hybrid DFT (HSE06) gives MgAl2SiN4 in Pmn21 a calculated least direct gap of 5.80 eV.
r²SCAN with the RPA's correction predicts that TiIrPt2 intermetallic in P4/mmm has a mean energy of a set of vacancies with the RPA's correction of 2.06 eV.
DFT (r2SCAN) predicts that the (110) surface of Sr3BiN in Pm-3m (remark: may be polar) has a surface energy of 1.26 J/m2.
a search for surface states (r²SCAN) gives calcium copper oxide (CaCu2O4) in I41/a (face: (0 0 1), atoms: as cut) a calculated part of the gap that surface states fill of 1.00 eV.